One impact of a neutral 25 eV Ar atom on chlorine-terminated silicon (100) in the 2×1 reconstruction (one Cl at each end of every dimer) (incident along the normal, aimed at a point 0.1 Å from the highest Si atom, on a line that passes 0.75 Å from Cl 1.9 Å above the top and 0.10 Å from Si at the top, slab at 0 K, at the moment of the greatest force on the projectile) was studied in r2SCAN meta-GGA (remark: not checked against measurements; one trajectory, not a mean), where its potential energy change ΔE_pot from the resting slab and far-off projectile equals 10.74 eV.